formula & symmetry & system & theory & remark & result \\
\hline
the gas-phase ion-pair formation e⁻ + W(vtms)(CO)4 → W(CO)4⁻ + SiMe3(vinyl)⁺ + e⁻ & - & vtms: vinyltrimethylsilane & ωB97M-V//ωB97X-D3(BJ) & not checked against measurements & E_th (thermochemical, 0 K) 9.35 eV \\
AlAs (aluminum arsenide) & F4̄3m & [110] compression with full transverse and shear relaxation & r²SCAN & - & transverse strain ε_[001] under an applied compressive strain of 0.8% 0.4 %; transverse strain ε_[001] under an applied compressive strain of 2% 0.9 %; transverse strain ε_[001] under an applied compressive strain of 4% 1.8 %; transverse strain ε_[001] under an applied compressive strain of 6% 2.6 %; transverse strain ε_[001] under an applied compressive strain of 8% 3.4 %; transverse strain ε_[001] under an applied compressive strain of 10% 4.2 % \\
Ta (tantalum metal) & Im3̄m & substitutional Y dopant (YTa) & PBEsol & this method missed its lab check & formation energy relative to the unstrained crystal at -1.5% hydrostatic volume strain 145 meV; formation energy relative to the unstrained crystal at +1.5% hydrostatic volume strain -149 meV; change in defect formation energy at -2% biaxial strain in the (110) plane 169 meV; change in defect formation energy at +2% biaxial strain in the (110) plane -206 meV; formation energy relative to the unstrained crystal at -1% strain under [100] uniaxial stress 25 meV; formation energy relative to the unstrained crystal at +1% strain under [100] uniaxial stress -27 meV \\
ordered Hf₀.₅Zr₀.₅O₂ & Pc & vacancy–La complex (VO–LaZr), on the O sublattice with 1 Hf and 2 Zr neighbours, average bond length 2.11 Å, total magnetization 1 μB for q = 0 and 0 μB for q = -1 & DD-r²SCAN & - & ΔQ in the one-dimensional configuration coordinate diagram (0/-1) 2.13 amu^½ Å; maximum displacement of any atom between the q = 0 and q = -1 geometries 0.13 Å \\
W(110) with 14.2 nm⁻² of F added to the clean surface & - & one impact of a neutral 25 eV Ar atom, normal incidence, trajectory passing 1.68 Å from a F atom 1.6 Å above the top and 1.37 Å from a F atom 1.3 Å above the top, slab at 0 K, depth measured down from the host's highest atom, negative above it & r²SCAN molecular dynamics & one trajectory, not a mean & E_kin,proj(t = 1.2 fs) 25.01 eV; E_kin,proj(t = 7.1 fs) 24.84 eV; E_kin,proj(t = 13 fs) 23.64 eV; E_kin,proj(t = 19.1 fs) 19.01 eV; E_kin,proj(t = 27.1 fs) 10.79 eV; E_kin,proj(t = 38.5 fs) 3.54 eV \\
hydrogen-terminated silicon (110) with one hydrogen atom on each outermost silicon atom & - & surface Si atom (bonded to H and 3 Si; 2.0 Å below the adsorbate-free surface's top heavy atom) beside reacted Cl2 (split into 2 × Cl (on Si)), coverage 0.80 × 10¹⁴ cm⁻² & PBEsol ΔSCF on r²SCAN+rVV10 geometries & other products may be lower & Si 2p3/2 binding energy (referenced to the vacuum level of the adsorbate-free surface, calibrated to one measured line) 104.14 eV; E_B(Si 2p3/2) − E_B(substrate Si 2p3/2) 0.11 eV \\
GeSe in non-crystalline form & - & one Ar atom, min.-energy site, 1 cell, d(center–nearest atom) = 3.36 Å in pristine glass, min. contact d(Ar···Se) = 3.46 Å & r²SCAN+rVV10 & not checked against measurements; a learned potential made the glass & energy of solution from the gas phase (negative if energetically favourable) -0.19 eV; ZPE correction to the solution energy 0.01 eV \\
clean Co(0001) & - & surface Co atom (bonded to 9 Co, and to C of the adsorbate; 0.1 Å above the adsorbate-free surface's top heavy atom; one of 2 alike) beside the adsorbed product of the step OMe* → O* + CH3* (earlier: OMe is adsorbed alone), coverage 1.19 × 10¹⁴ cm⁻² & PBEsol ΔSCF on r²SCAN+rVV10 geometries & its calibration, in a metal, may not carry over; the product may have lower forms; about the mean of a spin-split line & BE(Co 2p3/2) relative to the Fermi edge with single-line experimental calibration 778.25 eV \\